Q: What does rev-vdW-DF2 give for a 2D form of MoReS$_3$Se (P2/m) (3 layers) (remark: doubtful)?
A: The E$_{vac}$ − E$_F$ is 4.54 eV.